Relaxed structures from a DFT study of these cases:
- a Si dangling bond (backed by two Si and one O) with added OH near the interface of HfSiO4 on Si(001)
- a Si dangling bond (backed by two Si and one O) near the interface of HfSiO4 on Si(001)

They can include metastable forms and reference structures, such as a clean host or a free molecule. Learned potentials proposed many of the starting structures, and made any amorphous part.

A periodic cell (H4Hf19O89Si123), relaxed in r2SCAN:
235
Lattice="10.8885 0 0 0 10.8885 0 -1.2979 0.0441 32.6726" pbc="T T T"
O 9.244 1.438 0.138
O 1.201 3.947 0.062
O 3.589 6.822 0.066
Si 4.825 5.782 0.435
Si 5.629 10.256 0.447
Si 0.25 5.236 0.452
Si 8.104 2.51 0.63
Si 7.432 8.659 0.622
Si 10.351 0.358 0.685
Si 2.276 2.895 0.745
Si 2.553 7.934 0.726
Si 9.324 4.195 1.727
Si 6.478 1.251 1.762
Si 6.448 6.885 1.793
Si 3.841 4.161 1.9
Si 3.841 9.541 1.851
Si 9.189 9.58 1.878
Si 1.038 1.424 2.042
Si 1.101 6.737 2.058
Si 5.186 2.696 3.148
Si 7.883 5.499 3.086
Si 2.462 0.007 3.227
Si 10.554 8.183 3.219
Si 7.852 0.036 3.275
Si 10.574 2.858 3.285
Si 5.12 8.162 3.279
Si 2.501 5.438 3.382
Si 6.555 4.098 4.495
Si 3.799 1.396 4.574
Si 9.216 1.438 4.597
Si 9.184 6.829 4.562
Si 1.073 9.536 4.567
Si 6.494 9.545 4.618
Si 1.072 4.113 4.682
Si 3.815 6.84 4.694
Si 10.603 0.044 5.912
Si 5.208 5.44 5.939
Si 5.137 0.035 5.957
Si 2.434 2.72 5.979
Si 7.868 2.78 5.951
Si 10.567 5.5 5.958
Si 2.414 8.208 5.984
Si 7.854 8.179 5.962
Si 1.061 1.367 7.332
Si 6.506 1.406 7.299
Si 3.81 4.106 7.295
Si 9.227 4.127 7.331
Si 1.041 6.849 7.319
Si 6.519 6.811 7.344
Si 3.778 9.572 7.34
Si 9.238 9.567 7.277
Si 7.868 0.027 8.638
Si 2.429 5.476 8.636
Si 2.416 0.027 8.713
Si -0.3 2.749 8.68
Si 5.157 2.76 8.666
Si 7.878 5.47 8.717
Si -0.307 8.219 8.663
Si 5.139 8.188 8.688
Si 3.805 1.413 10.027
Si 9.198 1.382 10.023
Si 1.09 4.121 10.015
Si 3.757 6.825 10.04
Si 9.237 6.869 10.04
Si 6.523 9.561 10.031
Si 6.493 4.105 10.063
Si 1.048 9.538 10.058
Si -0.336 0.018 11.375
Si 5.157 0.046 11.377
Si 7.827 2.711 11.415
Si 2.476 2.79 11.384
Si -0.269 5.502 11.356
Si 5.124 5.482 11.408
Si 2.403 8.172 11.428
Si 7.869 8.204 11.42
Si 1.082 1.392 12.631
Si 9.224 4.139 12.645
Si 3.806 9.567 12.718
Si 6.456 1.365 12.837
Si 3.811 4.133 12.829
Si 1.051 6.806 12.818
Si 6.473 6.848 12.767
Si 9.212 9.574 12.8
Si -0.251 2.79 13.909
Si 2.412 0.046 14.008
Si 7.834 5.414 14.039
Si 5.149 8.265 14.146
Si 5.128 2.755 14.245
Si 2.451 5.483 14.21
Si -0.337 8.177 14.151
Si 7.819 10.886 14.198
Si 9.273 1.499 15.253
Si 1.037 4.039 15.422
Si 9.075 6.835 15.425
Si 1.122 9.557 15.405
Si 3.64 1.379 15.509
Si 6.58 4.094 15.576
Si 3.838 6.888 15.556
Si 6.513 9.511 15.687
Si -0.229 0.184 16.539
Si -0.508 5.32 16.58
Si 5.614 5.901 16.718
Si 8.336 2.998 16.797
Si 2.715 8.541 16.832
Si 4.883 10.797 16.826
Si 1.951 2.402 16.88
Si 7.32 7.565 16.887
O 0.819 1.231 17.31
O 9.346 4.231 17.25
O 3.834 9.648 17.535
O 9.563 10.319 17.499
O 0.316 6.199 17.674
O 5.344 0.824 18.114
O 8.179 2.094 18.113
H 5.245 5.54 18.108
H 9.746 9.594 18.111
O 2.049 8.237 18.304
O 2.319 2.917 18.37
O 7.657 7.553 18.5
Hf 0.6 7.136 19.334
Si 4.79 0.993 19.617
O 3.157 0.633 19.652
O 9.943 8.595 19.747
O -0.239 0.442 19.879
Hf 8.868 1.705 19.93
Hf 3.205 9.408 19.905
Hf 1.526 2.091 20.029
O 9.82 5.877 20.02
O 4.172 7.726 20.071
O 5.103 2.437 20.246
O -0.104 3.258 20.157
O 7.544 0.376 20.301
O 4.376 5.038 20.264
O 1.984 6.212 20.302
Hf 8.248 7.284 20.369
O 1.299 9.158 20.423
O 8.335 3.611 20.463
O 5.226 10.532 20.474
Si -0.182 9.835 20.555
Si 9.716 4.374 20.733
Si 3.548 6.362 20.729
Si 4.268 3.615 21.025
O 2.723 3.179 21.111
O 7.622 8.984 21.276
Si 6.646 10.363 21.442
O 7.063 6.219 21.652
O 1.41 0.944 21.927
O 9.363 1.649 22.104
O 3.204 9.763 22.076
O -0.611 9.89 22.105
O 9.969 4.724 22.306
O 3.638 6.585 22.308
O 9.318 7.357 22.337
O 4.926 3.878 22.517
O 6.934 0.576 22.65
O 5.763 9.243 22.613
Si 2.695 0.29 22.746
O 3.856 1.356 22.938
Si 8.048 1.671 23.116
Si 9.681 6.036 23.222
Hf 7.369 8.003 23.203
Hf -0.162 0.395 23.338
Hf 6.576 5.034 23.338
Hf 4.154 8.194 23.335
O 7.375 3.117 23.371
O 5.759 6.962 23.903
O 2.105 7.995 24.034
O 8.269 5.915 24.057
O 1.879 10.895 24.133
Hf 4.588 2.684 24.218
O 0.066 6.189 24.179
O 8.923 0.998 24.356
O 7.864 9.143 24.664
Si 1.363 6.819 24.887
O 5.698 1.305 25.023
O -0.215 10.025 24.978
O 5.644 4.384 25.175
O 2.459 5.659 25.212
O 4.003 9.212 25.173
O 3.022 3.11 25.344
Hf 1.767 9.428 25.746
Hf 8.877 10.327 25.807
Si 2.538 4.39 26.215
O 0.981 7.671 26.21
Si 5.927 1.101 26.588
Si 4.554 9.269 26.699
O 7.464 0.69 26.927
O 1.078 4.282 26.938
O -1.036 1.178 26.956
O 5.68 8.167 27.075
O 5.081 10.732 27.094
Hf 5.723 4.427 27.223
O 1.222 10.622 27.242
O 5.631 2.498 27.307
O 8.989 9.173 27.411
O 3.599 4.617 27.452
O 3.181 9.097 27.526
O 7.64 4.719 27.742
Si 0.225 0.777 27.829
O 1.148 2.02 28.399
Si 5.818 7.655 28.634
Hf 8.423 1.105 28.687
O 5.201 6.15 28.652
Hf 0.612 4.1 28.786
O 9.582 3.211 28.894
Si 8.487 8.896 28.913
Si 8.66 4.604 28.994
O 7.401 7.681 29.014
O 3.554 0.851 29.064
O -0.909 5.615 29.063
O -0.576 0.309 29.193
O 5.264 3.815 29.543
O 7.854 10.273 29.472
Si 2.327 1.702 29.582
O 1.633 5.723 29.642
O 4.922 8.574 29.594
Hf 3.691 5.053 29.704
Hf 3.362 9.783 29.669
O 7.183 2.08 29.787
O -1.069 8.516 29.825
O 2.423 3.315 29.897
O 1.63 8.779 29.933
O 7.735 4.556 30.336
Si 6.558 3.406 30.432
Hf 0.192 7.024 30.404
O 1.591 0.677 30.613
Hf 0.209 10.109 30.749
O 3.984 5.395 31.593
O 3.856 10.268 31.566
O -0.944 6.111 31.721
H 6.556 8.299 31.926
O 6.113 3.199 31.962
O -1.038 10.804 32.044
O 0.406 8.435 32.063
H 1.683 2.234 32.328

A periodic cell (H4Hf19O89Si123), relaxed in r2SCAN:
235
Lattice="10.8885 0 0 0 10.8885 0 -1.2979 0.0441 32.6726" pbc="T T T"
O 9.254 1.431 0.133
O 1.216 3.938 0.055
O 3.602 6.816 0.064
Si 0.262 5.224 0.447
Si 4.836 5.774 0.429
Si 5.639 10.247 0.437
Si 8.114 2.503 0.626
Si 7.444 8.651 0.612
Si 10.359 0.35 0.682
Si 2.291 2.885 0.737
Si 2.562 7.926 0.719
Si 9.339 4.184 1.723
Si 6.491 1.239 1.756
Si 6.463 6.875 1.783
Si 3.854 9.531 1.844
Si 3.856 4.15 1.893
Si 9.2 9.569 1.871
Si 1.052 1.415 2.035
Si 1.114 6.726 2.052
Si 5.201 2.686 3.141
Si 7.899 5.49 3.078
Si 10.569 8.173 3.211
Si 2.478 10.886 3.219
Si 7.866 0.025 3.269
Si 10.59 2.848 3.279
Si 5.136 8.152 3.27
Si 2.516 5.428 3.375
Si 6.574 4.086 4.487
Si 3.817 1.385 4.567
Si 9.235 1.425 4.589
Si 9.201 6.818 4.556
Si 1.092 9.524 4.557
Si 6.511 9.533 4.611
Si 1.09 4.102 4.676
Si 3.833 6.827 4.686
Si 10.623 0.032 5.903
Si 7.888 2.768 5.943
Si 5.228 5.428 5.93
Si 5.155 0.024 5.95
Si 2.453 2.709 5.972
Si 10.586 5.489 5.951
Si 2.434 8.196 5.975
Si 7.873 8.168 5.955
Si 1.083 1.353 7.324
Si 6.528 1.392 7.291
Si 3.832 4.093 7.287
Si 9.249 4.113 7.324
Si 1.063 6.836 7.311
Si 6.54 6.798 7.335
Si 3.799 9.558 7.332
Si 9.262 9.553 7.267
Si 7.894 0.014 8.628
Si 2.453 5.464 8.627
Si 2.439 0.014 8.705
Si -0.277 2.734 8.672
Si 5.181 2.747 8.656
Si 7.9 5.456 8.709
Si -0.283 8.205 8.654
Si 5.162 8.174 8.679
Si 3.832 1.398 10.016
Si 9.223 1.367 10.016
Si 1.116 4.106 10.004
Si 3.781 6.812 10.032
Si 9.263 6.852 10.03
Si 1.072 9.524 10.049
Si 6.554 9.544 10.019
Si 6.517 4.091 10.056
Si -0.243 5.484 11.345
Si 5.193 0.032 11.361
Si 7.854 2.697 11.407
Si 2.505 2.779 11.372
Si 5.149 5.468 11.401
Si 2.429 8.159 11.419
Si 7.895 8.184 11.412
Si -0.311 10.89 11.368
Si 1.114 1.378 12.615
Si 9.251 4.123 12.638
Si 3.846 9.552 12.698
Si 6.485 1.351 12.829
Si 3.839 4.118 12.822
Si 1.077 6.789 12.806
Si 6.505 6.825 12.764
Si 9.24 9.55 12.792
Si -0.218 2.773 13.896
Si 2.462 0.04 13.98
Si 7.866 5.393 14.044
Si -0.309 8.153 14.145
Si 5.175 8.244 14.135
Si 5.16 2.742 14.238
Si 2.477 5.47 14.201
Si 7.845 10.863 14.187
Si 9.314 1.466 15.235
Si 1.055 4.031 15.412
Si 9.099 6.819 15.432
Si 1.185 9.535 15.353
Si 3.667 1.377 15.5
Si 3.871 6.867 15.549
Si 6.617 4.061 15.584
Si 6.527 9.498 15.68
Si -0.145 0.154 16.486
Si -0.494 5.295 16.587
Si 5.644 5.875 16.715
Si 8.384 2.943 16.792
Si 2.748 8.525 16.819
Si 4.9 10.795 16.823
Si 1.974 2.405 16.869
Si 7.34 7.551 16.889
O 0.864 1.212 17.283
O 9.373 4.186 17.254
O 3.853 9.645 17.528
O 9.863 10.056 17.472
O 0.32 6.171 17.683
H 9.056 10.416 17.857
O 5.352 0.828 18.112
O 8.269 1.99 18.091
H 5.263 5.525 18.105
O 2.075 8.214 18.279
O 2.302 2.935 18.364
O 7.641 7.559 18.506
Hf 0.571 7.19 19.304
O 3.144 0.656 19.632
Si 4.774 1.013 19.609
O 9.907 8.555 19.845
O -0.319 0.474 19.87
Hf 3.19 9.428 19.884
Hf 8.843 1.746 19.988
Hf 1.504 2.106 20.022
O 9.803 5.897 20.016
O 4.147 7.744 20.097
O 5.083 2.463 20.227
O -0.13 3.272 20.176
O 7.525 0.384 20.298
O 4.319 5.059 20.252
O 1.929 6.274 20.324
O 1.268 9.244 20.329
O 8.308 3.657 20.448
Hf 8.236 7.298 20.378
Si -0.233 9.857 20.529
O 5.202 10.553 20.473
Si 9.7 4.408 20.734
Si 3.5 6.383 20.737
Si 4.24 3.635 21.014
O 2.698 3.188 21.105
O 7.588 8.995 21.283
Si 6.618 10.372 21.443
O 7.038 6.231 21.672
O 1.385 0.963 21.914
O 9.329 1.679 22.128
O 3.161 9.768 22.056
O -0.616 9.92 22.095
O 9.934 4.743 22.311
O 3.606 6.577 22.319
O 9.277 7.372 22.374
O 4.902 3.89 22.504
O 6.91 0.585 22.649
O 5.727 9.258 22.614
Si 2.668 0.299 22.73
O 3.839 1.356 22.924
Si 8.012 1.677 23.14
Si 9.645 6.045 23.244
Hf 7.332 8.015 23.208
Hf -0.181 0.409 23.341
Hf 6.544 5.053 23.34
Hf 4.119 8.2 23.325
O 7.324 3.116 23.386
O 5.722 6.974 23.908
O 2.072 7.998 24.029
O 8.236 5.906 24.08
O 1.857 10.904 24.12
Hf 4.583 2.683 24.203
O 0.034 6.187 24.198
O 8.895 0.998 24.367
O 7.829 9.15 24.675
Si 1.339 6.819 24.89
O 5.685 1.303 25.02
O -0.234 10.028 24.972
O 5.616 4.39 25.176
O 2.44 5.664 25.212
O 3.975 9.21 25.168
O 3.015 3.113 25.327
Hf 1.749 9.431 25.738
Hf 8.86 10.322 25.81
Si 2.529 4.388 26.206
O 0.967 7.676 26.214
Si 5.913 1.097 26.585
Si 4.536 9.265 26.692
O 7.449 0.683 26.93
O 1.069 4.272 26.931
O -1.051 1.176 26.956
O 5.663 8.163 27.066
O 5.066 10.727 27.084
Hf 5.712 4.423 27.218
O 1.208 10.622 27.235
O 5.621 2.494 27.306
O 3.587 4.611 27.447
O 8.983 9.17 27.413
O 3.167 9.096 27.524
O 7.631 4.714 27.735
Si 0.212 0.775 27.827
O 1.138 2.016 28.397
O 5.192 6.144 28.645
Si 5.806 7.65 28.625
Hf 8.412 1.099 28.687
Hf 0.605 4.095 28.779
O 9.574 3.207 28.89
Si 8.477 8.89 28.913
Si 8.652 4.601 28.986
O 7.389 7.676 29.006
O 3.549 0.848 29.056
O -0.917 5.612 29.054
O -0.586 0.305 29.192
O 5.256 3.81 29.543
O 7.844 10.267 29.474
Si 2.321 1.696 29.575
O 1.626 5.716 29.636
O 4.912 8.569 29.588
Hf 3.683 5.046 29.697
Hf 3.354 9.78 29.662
O 7.176 2.077 29.788
O -1.079 8.509 29.825
O 2.415 3.309 29.893
O 1.624 8.77 29.924
O 7.729 4.556 30.329
Si 6.553 3.405 30.43
Hf 0.186 7.017 30.395
O 1.59 0.665 30.603
Hf 0.205 10.099 30.741
O 3.988 5.387 31.585
O 3.858 10.263 31.559
O -0.942 6.099 31.716
H 6.571 8.291 31.916
O 6.117 3.197 31.964
O -1.033 10.794 32.042
O 0.41 8.424 32.058
H 1.699 2.223 32.321

A periodic cell (H4Hf19O89Si123), relaxed in HSE06:
235
Lattice="10.8885 0 0 0 10.8885 0 -1.2979 0.0441 32.6726" pbc="T T T"
O 1.204 3.938 0.101
O 3.604 6.818 0.103
O 9.258 1.428 0.167
Si 0.256 5.227 0.478
Si 4.833 5.773 0.453
Si 5.633 10.248 0.467
Si 8.117 2.501 0.645
Si 10.358 0.347 0.714
Si 2.559 7.925 0.741
Si 7.435 8.657 0.651
Si 2.283 2.888 0.771
Si 9.335 4.184 1.747
Si 6.49 1.24 1.776
Si 6.458 6.874 1.809
Si 3.852 4.153 1.919
Si 3.851 9.529 1.87
Si 9.193 9.574 1.905
Si 1.048 1.414 2.066
Si 1.11 6.73 2.076
Si 7.896 5.491 3.099
Si 5.2 2.686 3.159
Si 10.564 8.175 3.235
Si 2.476 10.886 3.242
Si 7.86 0.03 3.292
Si 10.585 2.85 3.302
Si 5.132 8.151 3.292
Si 2.513 5.431 3.396
Si 6.571 4.087 4.503
Si 3.816 1.386 4.583
Si 9.23 1.429 4.609
Si 9.198 6.818 4.574
Si 1.089 9.525 4.576
Si 6.506 9.533 4.628
Si 1.087 4.104 4.693
Si 3.829 6.829 4.706
Si 10.62 0.034 5.915
Si 5.226 5.428 5.943
Si 5.152 0.025 5.964
Si 2.451 2.71 5.984
Si 7.884 2.771 5.958
Si 10.583 5.49 5.965
Si 2.43 8.198 5.991
Si 7.87 8.169 5.968
Si 1.08 1.354 7.333
Si 6.525 1.393 7.301
Si 3.83 4.095 7.296
Si 9.246 4.115 7.335
Si 1.06 6.838 7.322
Si 6.537 6.798 7.345
Si 3.795 9.56 7.344
Si 9.26 9.555 7.276
Si 7.892 0.015 8.633
Si 2.452 5.465 8.632
Si 2.435 0.016 8.711
Si -0.279 2.736 8.677
Si 5.178 2.749 8.662
Si 7.897 5.458 8.716
Si -0.286 8.208 8.66
Si 5.16 8.176 8.684
Si 3.828 1.4 10.018
Si 9.221 1.369 10.018
Si 1.115 4.107 10.005
Si 3.779 6.814 10.034
Si 9.261 6.855 10.032
Si 6.553 9.545 10.02
Si 6.515 4.092 10.059
Si 1.069 9.526 10.053
Si -0.244 5.486 11.339
Si 5.191 0.035 11.355
Si 7.852 2.698 11.406
Si 2.504 2.781 11.371
Si 5.147 5.471 11.399
Si 2.427 8.161 11.418
Si 7.894 8.186 11.41
Si -0.313 10.893 11.367
Si 1.112 1.38 12.611
Si 9.25 4.127 12.629
Si 3.847 9.555 12.691
Si 6.481 1.351 12.822
Si 3.839 4.12 12.818
Si 1.076 6.788 12.798
Si 6.504 6.827 12.758
Si 9.237 9.552 12.787
Si -0.221 2.78 13.885
Si 2.465 0.042 13.97
Si 7.865 5.395 14.033
Si -0.311 8.152 14.13
Si 5.177 8.247 14.124
Si 5.161 2.745 14.229
Si 2.477 5.473 14.192
Si 7.837 10.861 14.177
Si 9.305 1.47 15.215
Si 1.186 9.531 15.331
Si 1.055 4.036 15.399
Si 9.097 6.821 15.418
Si 3.669 1.381 15.489
Si 3.874 6.873 15.533
Si 6.622 4.064 15.57
Si 6.523 9.495 15.672
Si -0.149 0.153 16.448
Si -0.495 5.299 16.57
Si 5.647 5.879 16.692
Si 1.968 2.401 16.849
Si 8.385 2.944 16.781
Si 2.75 8.53 16.804
Si 4.897 10.798 16.815
Si 7.344 7.55 16.88
O 0.864 1.205 17.229
O 9.373 4.188 17.225
O 9.854 10.076 17.445
O 3.847 9.652 17.513
O 0.308 6.173 17.673
H 9.049 10.452 17.809
O 5.348 0.822 18.108
O 8.278 2.005 18.088
H 5.256 5.522 18.078
O 2.279 2.916 18.349
O 2.08 8.215 18.262
O 7.651 7.553 18.494
Hf 0.583 7.19 19.288
O 3.156 0.663 19.637
Si 4.784 1.018 19.607
O 9.922 8.555 19.836
O -0.314 0.478 19.865
Hf 3.2 9.435 19.879
Hf 8.849 1.753 19.986
Hf 1.518 2.117 20.031
O 9.815 5.901 20.019
O 4.152 7.752 20.076
O 5.089 2.471 20.219
O -0.121 3.274 20.186
O 7.526 0.399 20.305
O 4.338 5.071 20.256
O 1.946 6.281 20.305
O 1.278 9.25 20.311
Hf 8.248 7.304 20.369
O 8.326 3.664 20.45
Si -0.221 9.86 20.518
O 5.211 10.562 20.474
Si 9.713 4.414 20.738
Si 3.512 6.396 20.726
Si 4.257 3.645 21.012
O 2.717 3.201 21.099
O 7.591 8.999 21.275
Si 6.627 10.378 21.443
O 7.059 6.242 21.676
O 1.393 0.972 21.914
O 9.332 1.676 22.13
O 3.169 9.778 22.055
O -0.597 9.923 22.082
O 9.946 4.753 22.311
O 3.613 6.609 22.303
O 9.285 7.379 22.369
O 4.916 3.893 22.502
O 5.738 9.262 22.613
Si 2.67 0.305 22.73
O 6.922 0.582 22.654
O 3.831 1.365 22.942
Si 8.02 1.677 23.142
Si 9.655 6.056 23.238
Hf 7.343 8.02 23.2
Hf -0.179 0.407 23.336
Hf 6.562 5.055 23.34
Hf 4.13 8.21 23.334
O 7.335 3.115 23.386
O 5.734 6.976 23.896
O 2.089 7.996 24.046
O 8.25 5.913 24.075
O 1.851 10.902 24.112
Hf 4.581 2.696 24.208
O 0.044 6.199 24.189
O 8.905 0.999 24.366
O 7.851 9.139 24.676
Si 1.34 6.825 24.898
O 5.679 1.321 25.031
O -0.234 10.039 24.971
O 5.628 4.395 25.176
O 2.43 5.668 25.233
O 3.97 9.217 25.184
O 3.02 3.129 25.336
Hf 1.743 9.439 25.739
Hf 8.86 10.321 25.814
Si 2.531 4.393 26.222
O 0.957 7.688 26.21
Si 5.912 1.107 26.59
Si 4.522 9.283 26.709
O 7.443 0.677 26.933
O -1.062 1.175 26.978
O 1.079 4.266 26.951
O 5.642 8.178 27.086
O 5.055 10.745 27.089
Hf 5.716 4.432 27.224
O 1.197 10.639 27.226
O 5.638 2.505 27.312
O 8.98 9.18 27.428
O 3.595 4.614 27.457
O 3.155 9.119 27.539
O 7.632 4.723 27.75
Si 0.205 0.775 27.841
O 1.125 2.013 28.42
Si 5.792 7.658 28.639
Hf 8.407 1.097 28.694
O 5.185 6.149 28.655
Hf 0.599 4.093 28.793
O 9.569 3.209 28.896
Si 8.472 8.895 28.924
Si 8.649 4.598 28.998
O 7.374 7.692 29.012
O 3.532 0.845 29.088
O -0.92 5.604 29.077
O -0.59 0.302 29.205
O 7.846 10.27 29.488
Si 2.305 1.694 29.598
O 5.26 3.818 29.564
O 4.895 8.564 29.605
Hf 3.682 5.042 29.718
O 1.617 5.712 29.657
Hf 3.346 9.783 29.695
O 7.178 2.081 29.795
O -1.09 8.505 29.841
O 2.406 3.307 29.903
O 1.611 8.783 29.944
O 7.73 4.552 30.34
Si 6.557 3.403 30.444
Hf 0.174 7.012 30.417
O 1.574 0.667 30.627
Hf 0.19 10.097 30.762
O 3.972 5.386 31.607
O 3.853 10.262 31.591
O -0.94 6.094 31.745
O 6.131 3.19 31.978
H 6.565 8.3 31.957
O 0.415 8.418 32.073
O -1.034 10.781 32.08
H 1.68 2.231 32.345
